DFT results

When Sr$_6$PtAu$_3$ [P2$_1$/c] is calculated with DFT-r2SCAN, the DOS(E$_F$) is 0.52 per eV per atom.
We ran DFT-r2SCAN on Zr$_3$RuZn$_2$ [P-3m1] and found that its DOS(E$_F$) is 0.39 per eV per atom.
We ran DFT-r2SCAN on RhInSn$_3$ [C2/m] and found that its DOS(E$_F$) is 0.33 per eV per atom.
We ran DFT-r2SCAN on MgPtZn$_2$ [Pnma] and found that its DOS(E$_F$) is 0.35 per eV per atom.
When V$_8$Ga$_2$P [C2/m] is calculated with DFT-r2SCAN, the DOS(E$_F$) is 0.72 per eV per atom.
When Ti3Ir3Ge2Si [P-62m] is calculated with DFT-r2SCAN, the DOS(E$_F$) is 0.83 per eV per atom.
When Ba2SrAg2 [P4/mbm] is calculated with DFT-r2SCAN, the DOS(E$_F$) is 0.64 per eV per atom.
When Sc$_2$TaPt$_9$ [P4/mmm] is calculated with DFT-r2SCAN, the DOS(E$_F$) is 0.32 per eV per atom.